First-principles data

When NbCuN$_2$ (R-3m) is calculated with r²SCAN, the net spin moment is 0.00 μB per atom.

When InTl$_3$As$_2$ (P-1) is calculated with r2SCAN+rVV10, the net spin moment is 0.00 μB per atom.

We ran HSE06+D3 on PdCl$_2$ (Immm) and found that its net spin moment is 0.00 μB per atom.

When LaAuGa (I41md) is calculated with r²SCAN, the net spin moment is 0.00 μB per atom.